DFT results

Task: estimate the LDA (VWN) result for cubic ZrO2 (space group #225).
Answer: computed VBM–CBM gap 3.28 eV
In the lab, it shows a band gap of 5.8 eV (cubic fluorite, indirect).